Formula  Case  Method  Remark  net Bader charge of the hafnium atom in the ground state [e]  QTAIM charge of Hf in the presence of the core hole, including the hole's charge [e]
hydroxylated monoclinic HfO2(-111), with 2.3 terminal OH and 2.3 bridging OH per nm²  surface Hf atom (bonded to 6 O, and to O of the adsorbate; 1.6 Å below the adsorbate-free surface's top heavy atom) beside the adsorbed product of the step O-AlMeCl* + H2O → O-AlCl(OH)* + CH4 (earlier: AlMe2Cl monomer binds at O-H and loses Me as CH4), coverage 0.76 per nm²  r²SCAN on r²SCAN+rVV10 geometries  the product may have lower forms  2.67  2.81